Computed values

When RuNiSi₂ in P2₁ is calculated with DFT-PBE, the mean distance between the silicon site and the 13 closest atoms is 2.656 angstrom.